Calculated properties

We ran MACE-MPA-0 (machine-learned potential) on Zr4Co4AlSn intermetallic (No. 12) and found that its shear modulus (Hill average) is 40.61 GPa, its Young's modulus (Hill average) is 111.1 GPa, its Poisson's ratio (Hill average) is 0.368, its longitudinal speed of sound in a polycrystal is 5.117 km/s, its transverse speed of sound in a polycrystal is 2.338 km/s and its elastic Debye temperature is 307.0 K.

When MgScAg2 intermetallic (No. 123) is calculated with PET-OMat-S (machine-learned potential), the shear modulus (Hill average) is 25.40 GPa, the Young's modulus (Hill average) is 67.53 GPa, the elastic constant C11 is 81.14 GPa, the elastic constant C12 is 55.26 GPa, the elastic constant C13 is 58.81 GPa and the elastic constant C33 is 85.90 GPa.

We ran BEEF-vdW on BeCN2 (No. 122) and found that its shear modulus (Hill average) is 51.09 GPa, its Young's modulus (Hill average) is 131.3 GPa, its elastic constant C11 is 124.6 GPa, its elastic constant C12 is 37.50 GPa and its elastic constant C13 is 99.52 GPa.

When ordered Cd0.6Zn0.4Se (No. 44) is calculated with SevenNet-0+D3(BJ) (machine-learned potential), the shear modulus (Hill average) is 14.23 GPa, the Young's modulus (Hill average) is 39.30 GPa, the Poisson's ratio (Hill average) is 0.381, the longitudinal speed of sound in a polycrystal is 3.674 km/s, the transverse speed of sound in a polycrystal is 1.612 km/s and the elastic Debye temperature is 182.5 K.

We ran rigid-ion Morse (force field) on zinc titanium oxide (Zn6TiO8) (No. 225) and found that its shear modulus (Hill average) is 88.96 GPa, its Young's modulus (Hill average) is 223.8 GPa, its elastic constant C11 is 242.4 GPa, its elastic constant C12 is 110.1 GPa, its elastic constant C44 is 108.5 GPa and its Poisson's ratio (Hill average) is 0.258.

We ran GGA-PBEsol on CaO6Cl2 (No. 15) and found that its shear modulus (Hill average) is 15.01 GPa, its Young's modulus (Hill average) is 38.87 GPa, its Poisson's ratio (Hill average) is 0.294, its longitudinal speed of sound in a polycrystal is 4.348 km/s and its transverse speed of sound in a polycrystal is 2.347 km/s.

When Ge7SiC4 (P3m1) is calculated with PET-MAD-S 1.6 (machine-learned potential), the shear modulus (Hill average) is 66.63 GPa, the Young's modulus (Hill average) is 166.0 GPa, the elastic constant C11 is 190.1 GPa, the elastic constant C12 is 49.12 GPa, the elastic constant C13 is 61.90 GPa and the elastic constant C33 is 267.7 GPa.

We ran PET-OMAD-S (machine-learned potential) on zinc scandium tin nitride (ZnSc2SnN4) (No. 6) and found that its shear modulus (Hill average) is 46.93 GPa, its Young's modulus (Hill average) is 126.4 GPa, its Poisson's ratio (Hill average) is 0.347, its longitudinal speed of sound in a polycrystal is 6.345 km/s, its transverse speed of sound in a polycrystal is 3.072 km/s and its elastic Debye temperature is 428.8 K.

When cadmium mercury zinc selenide (Cd4HgZnSe6) (No. 156) is calculated with SG4, the shear modulus (Hill average) is 14.75 GPa, the Young's modulus (Hill average) is 40.45 GPa, the elastic constant C11 is 71.56 GPa, the elastic constant C12 is 44.03 GPa and the elastic constant C13 is 38.54 GPa.

We ran SevenNet-l3i5 (machine-learned potential) on Fe7Pd2 (P-3m1) and found that its shear modulus (Hill average) is 29.41 GPa, its Young's modulus (Hill average) is 82.99 GPa, its elastic constant C11 is 276.1 GPa, its elastic constant C12 is 201.4 GPa, its elastic constant C13 is 98.55 GPa and its elastic constant C33 is 161.5 GPa.

When ordered Sn0.5Ge0.5O2 (No. 65) is calculated with rigid-ion Morse (force field), the shear modulus (Hill average) is 136.7 GPa, the Young's modulus (Hill average) is 346.2 GPa, the Poisson's ratio (Hill average) is 0.267, the longitudinal speed of sound in a polycrystal is 8.040 km/s, the transverse speed of sound in a polycrystal is 4.535 km/s and the elastic Debye temperature is 683.0 K.

When rubidium thallium scandium sulfide (RbTlSc2S4) (No. 187) is calculated with GAM, the shear modulus (Hill average) is 26.10 GPa, the Young's modulus (Hill average) is 66.06 GPa, the elastic constant C11 is 86.65 GPa, the elastic constant C12 is 29.20 GPa and the elastic constant C13 is 24.63 GPa.